First-principles data

compound & symmetry & system & method & result \\
\hline
RuPd$_2$NiGe$_2$(001) surface & P4$_2$/nmc & 6.4 Å film & DFT (r2SCAN) & calculated band gap 0.0 eV \\
ordered HfS$_{1.2}$Se$_{0.8}$ & C2/m & atomically thin sheet, 1 layer & r²SCAN+D3(BJ) & mean NN distance 2.570 Å; distance between the outermost atomic planes 3.287 Å; lattice parameter a 3.694 Å; lattice constant b 31.86 Å \\